DFT results

Crystal	Space group	System	Functional	Remark	Result
quartz (silica)	P3₂21	substitutional Ge on the Si site, spin-1/2 center with charge -1 and roughly C1 symmetry	DD-PBE0 on HSE06 geometries	a lower, rearranged state exists	net spin on all the Ge atoms 0.47 electrons; net spin on all the O atoms 0.52 electrons; net spin on all the Si atoms 0.01 electrons
zinc-blende SiGe	F-43m	substitutional P on the Si site neighboring H at an interstitial site, chemically ordered alloy, defect charge +1, spin state S = 1/2, approximate point group C3v	r²SCAN on HSE06 geometries	this charge is never the stable one	net spin on all the Ge atoms 0.46 electrons; net spin on all the H atoms 0.13 electrons; net spin on all the P atoms 0.20 electrons; net spin on all the Si atoms 0.21 electrons
beta-silicon nitride	-	substitutional Ge on the Si site neighboring a vacancy on the Si sublattice, spin-1/2 center with charge -1 and roughly C1 symmetry	PBEsol on HSE06 geometries	-	net spin on all the Ge atoms 0.00 electrons; net spin on all the N atoms 0.97 electrons; net spin on all the Si atoms 0.03 electrons